DFT results

crystal  space group  functional  net spin moment [Bohr magnetons per atom]
cubic CeRu4P12  Im-3  BEEF-vdW  0.00